Calculated properties

formula, symmetry, case, method, calculated band gap [eV]
KSnFI₂, P2₁/m, "ε_biax = +3% in the (001) plane, all other strains zero", GW (G0W0 from r2SCAN), 4.05
BeCd2Te3, P3m1, -2.4% biaxial strain in the (0001) plane, GLLB-SC, 1.68